Calculated properties

* C14H28Cu2O20 in P-1: r2SCAN+rVV10 energy above hull 99 meV/atom, cohesive energy 4.52 eV/atom, density 2.04 g/cm³
* C$_{15}$H$_{9}$NO$_{3}$ in #4: r2SCAN+rVV10 energy above hull 409 meV/atom, cohesive energy 5.35 eV/atom, density 1.48 g/cm³